Simulation summary

Q: What does r2SCAN ΔSCF on r2SCAN+rVV10 geometries give for a surface Hf atom (bonded to 6 O, and to F of the adsorbate; 1.2 Å below the adsorbate-free surface's top heavy atom) beside intact adsorbed hexafluoroacetylacetone (enol) on hydroxylated monoclinic HfO2(001) surface (7.6 bridging OH/nm²) (surface concentration Γ = 0.95 nm⁻²) (remark: its lab check passed, but had no case like this; its calibration, in a metal, may not carry over; at best metastable, as a reacted form is lower; less sure for a transition metal in a compound)?
A: The core-level Hf 4f7/2 binding energy (from the vacuum level of the adsorbate-free surface, calibrated to one measured line) is 21.91 eV.